DFT results

With Stillinger-Weber (force field), we obtain for Hg3S2Te [P3m1] (remark: without LO-TO splitting) a highest Γ-point phonon frequency of 338 cm-1.

Calculations on Al2BAs3 [I-4m2] (keeping the Al2BP3 lattice) with r2SCAN meta-GGA (remark: without LO-TO splitting) yield a highest Γ-point phonon frequency of 657 cm-1.

With r2SCAN meta-GGA, we obtain for tetrarooseveltite (BiAsO4) ((110)-plane biaxial strain: -1%) (remark: without LO-TO splitting) a highest Γ-point phonon frequency of 814 cm-1.

Calculations on BPO4 [F-43m] with r2SCAN meta-GGA (remark: without LO-TO splitting) yield a highest Γ-point phonon frequency of 1314 cm-1.

With DFT (PBEsol), we obtain for SnGe7C4 [P3m1] (+1% [11-20] uniaxial strain, lateral dimensions fixed) (remark: without LO-TO splitting) a highest Γ-point phonon frequency of 658 cm-1.

Calculations on ZrS3 [P2_1/m] (-2% [100] uniaxial strain) with rVV10 (remark: without LO-TO splitting) yield a highest Γ-point phonon frequency of 496 cm-1. Experiment gives unstrained ZrS3 (P21/m) a highest zone-centre phonon of 529 cm⁻¹ (298 K, Ag mode, Raman).

Calculations on Zr2N2O [I4/mmm] with DFT (PBEsol) (remark: without LO-TO splitting) yield a highest Γ-point phonon frequency of 750 cm-1.

With HISS, we obtain for MnPbAl2 [I4/mmm] (remark: without LO-TO splitting) a highest Γ-point phonon frequency of 203 cm-1.

With EAM (force field), we obtain for W2Co3Al [Cmmm] ((001)-plane biaxial strain: -2.4%) (remark: doubtful: it relaxed to a cell whose proportions differ from the given one's by over 8%; without LO-TO splitting) a highest Γ-point phonon frequency of 319 cm-1.

With r2SCAN meta-GGA, we obtain for Sb3AlN3P [P3m1] (on the lattice of In3AlN3P) (remark: without LO-TO splitting) a highest Γ-point phonon frequency of 575 cm-1.

Calculations on wurtzite MgTe (shear strain of +4.5% between the [11-20] and [1-100] directions) with DFT (PBEsol) (remark: without LO-TO splitting) yield a highest Γ-point phonon frequency of 261 cm-1.

With rVV10, we obtain for TaSnS3Se [P3m1] (remark: without LO-TO splitting) a highest Γ-point phonon frequency of 339 cm-1.